Simulation summary

r2SCAN+rVV10 run on BaPdAl (P4/nmm) finished: exfoliation energy (E_exf) = 32.2 meV/Å², E_exfol/atom = 98 meV per atom, monolayer DOS at E_F = 0.71 per eV per atom, work function W of the 2D sheet = 2.12 eV, layer thickness between outermost atomic planes = 5.81 Å
HSE06 run on (010)-oriented Ag₂Te₄O₁₁ surface (P1̄), half a layer of O termination above half a layer of O and O, from the bulk band edges finished: valence band maximum below the vacuum level = 8.14 eV
HSE06 run on Ge7Si9 (Pm), (001) surface, ending in Ge2Si2 over GeSi3, Ge3Si, GeSi3, Ge2Si2 and GeSi3, from the bulk band edges finished: electron affinity (EA) = 4.23 eV
r2SCAN with HSE06 band edges run on monoclinic barium disilicate (remark: only lower bounds) finished: p-type doping limit above the VBM = 1.41 eV, E_C − E_F at the n-type dopability limit = 0.70 eV
r2SCAN run on (211)-oriented NdPd₂O₄ surface (I4₁/a), O termination above O and NdO finished: work function = 4.95 eV
r2SCAN run on CuAlSeS (I212121), (110) surface, ending in CuAlS2 over CuAlSe2, from the bulk band edges finished: electron affinity (EA) = 3.65 eV
r2SCAN+rVV10 with HSE06 band edges run on In₇AlP₈ (F4̄3m), O_P, crystallographic site 16e at (0.88, 0.88, 0.88), synthesis conditions most favoring the defect finished: formation energy at the VBM for charge state +1 = 2.23 eV, formation energy at the VBM for charge state 0 = 3.43 eV, formation energy at the VBM for charge state -1 = 4.94 eV
r2SCAN with HSE06 band edges run on thortveitite-type scandium disilicate, Zr_Sc finished: zero-phonon transition energy for hole capture by the q = 0 defect = 5.32 eV, relaxation energy E_rel (hole capture, initial charge 0) = 0.85 eV, mean phonon energy of the q → q + 1 hole-capture transition with q = 0 = 88 meV, lower bound on the Huang–Rhys factor S for hole capture in charge state 0 = 9.6, classical barrier height E_b for nonradiative h⁺ capture at q = 0 = 5.90 eV, PL peak position for radiative hole capture by the 0 charge state = 4.47 eV
r2SCAN+rVV10 run on (011̄1)-oriented δ-Sb₂Te surface, half a layer of Te termination above Sb finished: work function = 4.42 eV
r2SCAN+rVV10 run on (001)-oriented TlHgAsS₃ surface (Cmce), Tl termination above AsS₂, from the bulk band edges finished: electron affinity (EA) = 3.26 eV
r2SCAN+rVV10 run on (011)-oriented BaYCuTe₃ surface (Cmcm), Cu termination above Te finished: outward relaxation of surface Cu atoms relative to the slab center = -0.60 Å
r2SCAN with HSE06 band edges run on Lu3AlO6 (Cmc21), O vacancy, site 8b at 0.16 0.02 0.27, in the growth that favours it most (remark: further charges may be stable) finished: midgap formation energy = -0.23 eV